DFT results

TlSe-type InTe2Tl; GGA-PBEsol; heat of formation: -0.33 eV atom⁻¹